Computed values

Q: What does PBE+D3(BJ) give for Bi3TeSe2 [No. 164] (biaxially strained by -3% in the (0001) plane)?
A: The energy relative to the unstrained cell is 13.29 meV/atom and the mean in-plane stress, positive in tension is -2.310 GPa.